We ran HSE06 ΔSCF on r2SCAN geometries on an In atom (with a share of the trapped electrons; neighbours O at 2.17, 2.18, 2.18 and 2.24 Å; nearest metal Ga at 2.62 Å; 3.84 Å from the defect) at interstitial H (charge -1; as a hydroxyl; nearest metals Ga at 2.6 Å, Ga at 2.7 Å, Zn at 2.8 Å, In at 2.9 Å and In at 3.0 Å) in amorphous InGaZnO4 of low density (5.53 g/cm³) (remark: not checked against measurements; a learned potential made the glass; metals trap two of the electrons, and in HSE06 such forms are almost never as stable as charge +1; includes a lasting rearrangement of the glass; without the cell's charged background, about 0.2 eV higher per unit of positive charge) and found that its core-level In 3d binding-energy shift (relative to its element's mean in the defect-free film) is -0.45 eV.